Computed values

crystal, symmetry, system, method, volume [Å³ per atom]
ZrSnHf2Si2O12, C2, -2% uniaxial strain along [010], LDA, 19.9
Na2NiCoAs2, P-4m2, -, PBE, 18.1
GaB5N3P3, P-6m2, -, rev-vdW-DF2, 13.2
NbW, Cmmm, at 6 GPa, SCAN, 16.1